DFT results

Calculations on CdHg₃Se₃Te in Amm2, orthorhombic with HSE06 yield a heat of formation of -0.39 eV/atom. Calculations on RuMo3 in P21/m with PBEsol yield a heat of formation of 0.23 eV/atom. With SevenNet-l3i5 (machine-learned potential), we obtain for IrNi₈ in I4/mmm, tetragonal a heat of formation of 0.00 eV/atom. With r2SCAN+D3(BJ), we obtain for Sc₂STe₂ in Cm, monoclinic a heat of formation of -1.49 eV/atom.